Calculated properties

[DFT-PBEsol] BaBi2OSr3 in Immm (remark: doubtful): mean high-frequency relative permittivity = 10.62, direction-averaged n(0) = 3.259
[DFT-PBEsol] CVW in P31m, constrained to the TiWC lattice: electron-phonon resistivity at 300 K = 41.2 micro-ohm cm
[mBEEF] YInSe3 in P3m1 (remark: doubtful: it includes the strain energy of another functional's geometry): E_form = -1.32 eV atom⁻¹
[DFT-r2SCAN] Fe2PtPd in Cmmm: net magnetic moment μ = 1.77 Bohr magnetons per atom
[DFT-HSE06] LiYAuAl in F-43m: calculated energy gap = 0.43 eV
[DFT-r2SCAN] CdGeIn2N4 in I-42m: lowest ω_opt(Γ) (< 0 if imaginary) = 116.7 cm-1
[DFT-HSE06] Li2P2PbSr in P-3m1: calculated density = 4.829 g/cm3, nearest-neighbor distance averaged over all atoms = 2.725 Å, lattice parameter along the a axis = 4.374 Å, unit-cell parameter c = 7.691 Å, ⟨d⟩ from the P site to its 10 NNs = 3.014 Å
[DFT-HSE06] HgSe2Zn in P-4m2, external pressure of 4.5 GPa: calculated energy gap = 1.08 eV
[DFT-r2SCAN] Ag2CdS2Se2Sn in C2: calculated energy gap = 0.42 eV
[DFT-PBEsol] GeMgSe4Zn in I-4: static dielectric constant ε0 = 9.4
[DFT-r2SCAN] Mg3S2Se2Te2Zn3 in P1: average bond length from Mg to its 4 closest atoms = 2.616 Å
[rVV10] Ge2S4Se4SiSn in C2/m: calculated density = 4.499 g/cm3, nearest-neighbor distance averaged over all atoms = 2.512 Å, lattice parameter along the a axis = 24.84 Å, lattice constant b = 3.599 Å, unit-cell parameter c = 6.267 Å, conventional unit cell angle β = 104.1 deg